Simulation summary

At the r2SCAN+D3(BJ) level, the iridium nickel selenide IrNiSe<sub>4</sub> (C2/m) shows an electronic DOS in a window of about ±0.4 eV centered on the Fermi energy of 0.411 states/eV per atom. According to DFT (PBEsol), La6Pd6Ag6Al11Ga (Cmm2) has an electronic DOS in a window of about ±0.4 eV centered on the Fermi energy of 0.663 states/eV per atom. According to DFT (PBEsol), the Hf-Cu-Ga compound Hf<sub>4</sub>CuGa (P4/mcc) has a formation energy of -0.3 eV/atom. At the HSE06 hybrid DFT level, Si at the N position (Si<sub>N</sub>) in strontium calcium nitride SrCa<sub>2</sub>N<sub>2</sub> (P-3m1) (1 out of 12) (remark: doubtful: the run may have ended in a false, metastable or unconverged electronic or spin state) shows a theoretical largest eigenvalue gap in the neighborhood of the Fermi level of 1.030 eV. At the DFT-LDA level, Zr4AsSe2S3 (C2/m) (remark: doubtful: it includes the strain energy of another functional's geometry) shows a formation energy of -1.6 eV/atom. According to PBEsol+D3(BJ), LiNbO3-type zinc metastannate has a theoretical largest eigenvalue gap in the neighborhood of the Fermi level of 1.302 eV and a theoretical gap between the highest occupied and lowest unoccupied levels of 1.302 eV. When ZnSnO3 (R3c) is measured, the band gap is 3.4 eV. At the r2SCAN meta-GGA level, ordered CsRu<sub>2</sub>As<sub>0.5</sub>P<sub>1.5</sub> (Amm2) shows an average bond length from P to its 4 closest atoms of 2.293 Å. According to r2SCAN meta-GGA, Sc2GeSe (P4/mmm) has an electronic DOS in a window of about ±0.4 eV centered on the Fermi energy of 0.247 states/eV per atom, a polycrystalline shear modulus in the Voigt-Reuss-Hill approximation of 49.92 GPa, a Young's modulus (Voigt–Reuss–Hill average) of 125.3 GPa, an elastic constant C<sub>11</sub> of 135.7 GPa, an elastic constant C<sub>12</sub> of 86.55 GPa and an elastic constant C<sub>13</sub> of 29.31 GPa. According to PET-MAD-S 1.6 (machine-learned potential), a neutral Ta vacancy in TaMoC2 (P-3m1) (36-atom cell, from the pure elements) has a defect formation enthalpy ΔH<sub>f</sub> of 4.5 eV. At the MACE-MPA-0 (machine-learned potential) level, the hafnium cobalt germanide HfCoGe (Pnma) shows a mean atomic volume of 15 Å3/atom. According to DFT-LDA, Zr substituting for W in VWCr2 (P4/mmm) (1 in 8) (remark: doubtful: the average over energy may be far from the value at the Fermi level itself, and can even change the other way) has an electronic DOS in a window of about ±0.4 eV centered on the Fermi energy of 0.726 states/eV per atom. According to MS-PBEl, Co<sub>3</sub>BSn (Pm-3m) has an electronic DOS in a window of about ±0.4 eV centered on the Fermi energy of 0.775 states/eV per atom. At the r2SCAN+D3(BJ) level, Sc<sub>2</sub>CF<sub>2</sub> (P-3m1) shows a mean atomic volume of 12 Å3/atom. At the r2SCAN meta-GGA level, Sr at the Cs position (Sr<sub>Cs</sub>) in cesium indium fluoride Cs<sub>2</sub>InF<sub>5</sub> (P4/mmm) (1 out of 8) shows an energy of substitution of 0.1 eV. According to SevenNet-l3i5 (machine-learned potential), the Ti-Ni-Al compound Ti<sub>2</sub>Ni<sub>2</sub>Al (P4/mbm) (remark: without LO-TO splitting) has a highest-frequency Γ mode without LO–TO splitting of 320 cm-1. According to DFT (PBEsol), the (100) face of iron cobalt germanide Fe<sub>2</sub>Co<sub>5</sub>Ge (Pbam) (film thickness 12.2 Å) has an electronic DOS in a window of about ±0.2 eV centered on the Fermi energy of 0.897 states/eV per atom, a spin polarisation in the vicinity of the Fermi level of -31.37 % and a highest spin magnetic moment among all atomic sites of 2.923 Bohr magnetons. According to HISS+SOC, the (100) face of aluminum hafnium niobium oxide AlHfNbO<sub>6</sub> (P4<sub>2</sub>nm) (film thickness 7.0 Å) (remark: doubtful: it includes the strain energy of another functional's geometry) has a surface energy γ of 1.4 J m-2. According to r2SCAN meta-GGA, Pt4NiAg (P4/mmm) has an electronic DOS in a window of about ±0.2 eV centered on the Fermi energy of 0.744 states/eV per atom, a spin polarisation in the vicinity of the Fermi level of -16.35 % and a highest spin magnetic moment among all atomic sites of 1.020 Bohr magnetons. At the HSE06 hybrid DFT level, the Ti-Mn-Rh compound TiMnRh<sub>2</sub> (P4/mmm) (remark: doubtful: it includes the strain energy of another functional's geometry) shows a formation energy of -0.9 eV/atom. At the HSE06 hybrid DFT level, the (10-10) face of nickel rhodium fluoride NiRhF<sub>6</sub> (R-3) (film thickness 5.7 Å) (remark: doubtful: this k-mesh is coarse for a metal) shows an E<sub>vac</sub> − E<sub>CBM</sub> of 7.5 eV. According to PET-OMAD-S (machine-learned potential), Sr at the Mo position (Sr<sub>Mo</sub>) in Mo-Al compound MoAl<sub>5</sub> (C2/c) (1 out of 6) has an energy of substitution of 4.1 eV. According to HISS, Zr at the Ti position (Zr<sub>Ti</sub>) in Ti-W-Ru-Co compound TiWRu<sub>3</sub>Co<sub>3</sub> (P-4m2) (1 out of 4) has an electronic DOS in a window of about ±0.4 eV centered on the Fermi energy of 0.592 states/eV per atom. According to OFR2, Pb at the Al position (Pb<sub>Al</sub>) in GaAl<sub>2</sub>BP<sub>4</sub> (Amm2) (1 out of 8) (remark: doubtful: it includes the strain energy of another functional's geometry) has an energy of substitution of 2.7 eV. At the PET-MAD-S 1.6 (machine-learned potential) level, the (010) face of Ta<sub>2</sub>W<sub>2</sub>C<sub>3</sub>Si (C2/m) (film thickness 4.6 Å) shows a surface energy γ of 2.8 J m-2.